Simulation summary

non-polar orthorhombic (Pbcn) Hf0.75Zr0.25O2 with uncompensated vacancies on 3.12% of the O sites, relaxed lattice parameters and positions (zero stress), one Hf24Zr8O62 SQS, no configurational averaging by r2SCAN+rVV10 => mean Bader charge on Hf atoms 2.69 e, mean Bader charge on Zr atoms 2.52 e, mean Bader charge on O atoms -1.37 e
SiHI3* → SiHI2* + I* step on the Si-terminated RhSi(011) slab (MnP prototype, axes b < a < c) by rev-vdW-DF2 (remark: this method missed its lab check; no saddle was found on the path; the top lies below the separated reactants or products) => ΔE_max of the proposed path vs. adsorbed reactant -0.04 eV, top of the proposed energy profile, with the gas-phase reactant as the zero of energy -0.92 eV
a-InGaZnO (In:Ga:Zn = 3:2:1) with one O atom replaced by F, charge -1, as a fluoride ion, with two electrons trapped near it, with F bonded to Ga at 1.90 Å, In at 2.28 Å, In at 2.30 Å by r²SCAN (remark: a learned potential made the glass; in a larger cell the conduction band may take its electrons) => highest harmonic wavenumber of the defect with the host atoms frozen 440 1/cm, Bader charge q_Bader of that F -0.81 e
silicon vacancy close to the Si(001)/Si3N4 interface, on the Si side, 9.3 Å from interface 2, site with 4 Si nearest neighbors, Fermi level at the Si valence band maximum, Si reservoir by r²SCAN (remark: one site in one model; a nearby site is lower; a lower state of another sort isn't counted; not checked against measurements) => formation energy for a defect charge of +2 4.09 eV, formation energy for a defect charge of +1 3.94 eV, formation energy for a defect charge of 0 3.95 eV
peroxide O-O dimer (self-trapped holes, defect charge +2) in amorphous In-Ga-O (3:1 In:Ga), in a few-Å radius around an O site at the VB edge, original nearest neighbors Ga 1.90 Å, In 2.13 Å, In 2.18 Å by HSE06 (relaxed in HSE06) (remark: a learned potential made the glass; not checked against measurements, and a related check on crystals missed; one site in one model; includes a lasting rearrangement of the glass) => effective U of the defect -0.65 eV
perovskite SrTiO3 with 1 Hf for Ti in 4 formula units, (001) film at +2% biaxial strain, space group P1 by r2SCAN+rVV10 (remark: not checked against measurements; for one orientation of the dopants) => CN_eff(Hf) 6, largest deviation of Hf from its ideal lattice site 0.07 angstrom, average Ti–ligand bond length 1.944 angstrom, smallest nearest-neighbor distance around Ti 1.862 angstrom, CN_eff(Ti) 5.4, largest deviation of Ti from its ideal lattice site 0.20 angstrom
gaseous InH2(OMe)⁺, doublet, cation of: dihydrido(methoxo)indium by ωB97X-D3(BJ) => zero-point energy EZP 1.388 eV, min. harmonic vib. freq. 66 1/cm, largest harmonic wavenumber 3155 1/cm
MoC [P-6m2], vacancy-mediated Mo self-diffusion, diffusion of a constituent element by RPBE on r2SCAN geometries (remark: not checked against measurements; activation energies built on it missed their lab check) => migration barrier in all three dimensions 3.02 eV